Simulation summary

## SnTiPb2O6 (I4mm), uniaxial strain ∥ [100]: +1%
PBEsol results
cell volume per atom: 13.0 Å3/atom

## GaAuTe2 (P3m1), -1% (0001) biaxial strain
LDA results
cell volume per atom: 29.1 Å3/atom

## CsAgF2 (P4/mmm)
PBE+D3 results
cell volume per atom: 21.9 Å3/atom

## CuNi2Co (P4mm), -2% (001) biaxial strain
LDA results
net magnetic moment μ: 0.64 μ_B/atom